| Crystal | Symmetry | System | Theory | Result |
|---|---|---|---|---|
| C1 Hf1 N3 Ti3 | Pm-3m | - | DFT-HSE06 | average DOS within approximately ±0.4 eV of the Fermi level 0.310 states/eV per atom |
| LaYTe2O2 | Aea2 | - | DFT (LDA) | average DOS within approximately ±0.4 eV of the Fermi level 0.225 states/eV per atom |
| C14 YbOs2 | - | Y substituting for Yb, 1 of 12 replaced | DFT-PBEsol | energy of substitution -0.4 eV |
| Cu5 Ni1 Pt4 (110) | C2/m | 10.9 Å thin film | optPBE-vdW | net magnetization 0.1 μB per atom |
| HfNiSi2 | P4/nmm | (100) surface, 14.6 Å film | TM | average DOS within approximately ±0.2 eV of the Fermi level 0.574 states/eV per atom |
| HfTi3Al2 | P-3m1 | V substituting for Hf, 1 in 6 | MACE-MPA-0 (machine-learned potential) | energy of substitution 0.7 eV |
| Pt14 Ta1 V1 | P4/mmm | neutral Pt vacancy (site 2 of 5), vs. pure elements, 32 atoms/cell | DFT-r2SCAN | E_form 0.6 eV |
| Ba1 Rh2 Sb1 (11-20) | R-3m | 6.7 Å thin film | DFT-HSE06 | WF 3.4 eV |